Simulation summary

At the DFT-LDA level, In4Sb3P (space group P-43m) (+1.5% axial strain in the [110] direction) (remark: without LO-TO splitting) shows a highest phonon wavenumber at q = 0 (without LO–TO splitting) of 282 cm⁻¹.